Simulation summary

Task: estimate the rev-vdW-DF2 result for trigonal CoPdSb2 in No. 164.
Answer: density of states within about 0.2 eV of the Fermi level 0.628 states/eV per atom and mean Fermi velocity 4.927 10⁵ m/s

Task: estimate the HSEsol result for the (100) surface of LaRhNiAl2 in P4/nmm (4.3 Å film).
Answer: density of states within about 0.2 eV of the Fermi level 0.432 states/eV per atom

Q: What does GGA-PBEsol give for MnAuCuAl in F-43m?
A: The density of states within about 0.2 eV of the Fermi level is 0.326 states/eV per atom, the mean Fermi velocity is 7.624 10⁵ m/s, the spin polarisation near the Fermi level is -4.29 %, the shear modulus (Hill average) is 27.55 GPa, the Young's modulus (Hill average) is 77.69 GPa and the elastic constant C11 is 146.0 GPa.

Task: estimate the DFT-LDA result for a (10-10)-oriented hexagonal La3CoAl3Si2 surface in No. 189 (6.1 Å thin film).
Answer: density of states within about 0.2 eV of the Fermi level 0.833 states/eV per atom

Task: estimate the HSEsol result for a (11-20)-oriented MAX-phase V2CGe surface (7.4 Å thin film).
Answer: density of states within about 0.2 eV of the Fermi level 0.427 states/eV per atom

Task: estimate the r²SCAN result for a (100)-oriented tetragonal Mg5Zn4 surface in No. 139 (8.7 Å thin film) (remark: doubtful).
Answer: density of states within about 0.2 eV of the Fermi level 0.446 states/eV per atom

Q: What does HISS give for a (110)-oriented cubic Sc2IrCo surface in No. 225 (8.9 Å thin film)?
A: The density of states within about 0.2 eV of the Fermi level is 0.367 states/eV per atom, the spin polarisation near the Fermi level is 19.45 % and the largest spin moment on one atom is 1.830 μB.

Task: estimate the GGA-PBEsol result for Ta4Al5 in I4/mmm.
Answer: density of states within about 0.2 eV of the Fermi level 0.373 states/eV per atom, shear modulus (Hill average) 85.25 GPa, Young's modulus (Hill average) 216.3 GPa, elastic constant C11 279.7 GPa, elastic constant C12 65.12 GPa and elastic constant C13 116.0 GPa

Task: estimate the DFT-LDA result for a sheet of Ti2PSe2 in R-3m (3 layers).
Answer: density of states within about 0.2 eV of the Fermi level 0.418 states/eV per atom

Task: estimate the r2SCAN+SOC result for a (001) surface slab of CoPt (thickness ≈ 7 Å, Rh substituted for the outermost Pt) (remark: doubtful).
Answer: density of states within about 0.2 eV of the Fermi level 1.107 states/eV per atom

Task: estimate the r²SCAN result for the (110) surface of Sc3RuPt2 in P4/mmm (4.6 Å film) (remark: doubtful).
Answer: density of states within about 0.2 eV of the Fermi level 0.628 states/eV per atom

Q: What does r²SCAN give for a (11-20)-oriented hexagonal Mn4AlSnC2 surface in No. 187 (7.3 Å thin film) (remark: not the ground state)?
A: The density of states within about 0.2 eV of the Fermi level is 0.409 states/eV per atom, the spin polarisation near the Fermi level is -13.65 % and the largest spin moment on one atom is 3.196 μB.

Task: estimate the r²SCAN result for a (110) surface slab of CaSc4Pd5 (slab thickness of about 9 Å, surface indexed in the ordered cell).
Answer: density of states within about 0.2 eV of the Fermi level 0.592 states/eV per atom

Q: What does optB88-vdW give for a (11-20) surface slab of SrAl (thickness ≈ 9 Å, Ga substituted for the outermost Al)?
A: The density of states within about 0.2 eV of the Fermi level is 1.005 states/eV per atom.

Q: What does r²SCAN give for a (110)-oriented tetragonal MgSc2Ir surface in No. 123 (4.4 Å thin film)?
A: The density of states within about 0.2 eV of the Fermi level is 0.924 states/eV per atom.

Q: What does DFT-LDA give for a (11-20)-oriented rhombohedral SrNiGe2 surface in No. 166 (6.0 Å thin film) (remark: doubtful)?
A: The density of states within about 0.2 eV of the Fermi level is 0.581 states/eV per atom.

Q: What does HISS give for a (110)-oriented tetragonal Ti5Ni3 surface in No. 123 (10.5 Å thin film)?
A: The density of states within about 0.2 eV of the Fermi level is 0.582 states/eV per atom.

Q: What does r²SCAN give for tetragonal La2AuGe in No. 123?
A: The density of states within about 0.2 eV of the Fermi level is 0.858 states/eV per atom and the mean Fermi velocity is 3.614 10⁵ m/s.

Task: estimate the r²SCAN result for a (100)-oriented monoclinic Rh6CoPt2 surface in No. 12 (21.6 Å thin film).
Answer: density of states within about 0.2 eV of the Fermi level 1.264 states/eV per atom, spin polarisation near the Fermi level 1.97 % and largest spin moment on one atom 2.349 μB

Q: What does HSE03+SOC give for monoclinic Pt4CuSn in No. 12?
A: The density of states within about 0.2 eV of the Fermi level is 0.381 states/eV per atom.

Task: estimate the r2SCAN+D3(BJ) result for tetragonal Y4TaN5 in No. 79.
Answer: density of states within about 0.2 eV of the Fermi level 0.234 states/eV per atom

Q: What does GGA-PBEsol give for a (010)-oriented monoclinic Ca3PdCu surface in No. 11 (8.3 Å thin film)?
A: The density of states within about 0.2 eV of the Fermi level is 0.583 states/eV per atom.

Q: What does HISS give for a (11-20)-oriented hexagonal Mo3Ru5 surface in No. 187 (4.1 Å thin film)?
A: The density of states within about 0.2 eV of the Fermi level is 0.501 states/eV per atom.

Task: estimate the DFT-LDA result for the (110) surface of Mg4NbRh5 in P4/mmm (8.8 Å film).
Answer: density of states within about 0.2 eV of the Fermi level 0.667 states/eV per atom